DFT results

Formula & Space group & Case & Method & Remark & Result \\
\hline
Zr4OsRu3Fe4Sn4 & P-43m & - & HISS & - & average volume per atom 15.6 Å^3/atom \\
GaAlBAs3 & Imm2 & neutral Al-on-Ga antisite, 54-atom cell, from the pure elements & r2SCAN & - & ΔE$_{f}$ -0.29 eV \\
tin tantalum vanadium sulfide (SnTaVS$_{6}$) & Cm & - & MS-B86bl & - & calculated band gap 0.00 eV \\
Zr-Cu-Al-Ga compound Zr$_{4}$Cu$_{6}$AlGa & Fmm2 & - & AM05 & doubtful: it includes the strain energy of another functional's geometry & formation energy -0.26 eV atom⁻¹ \\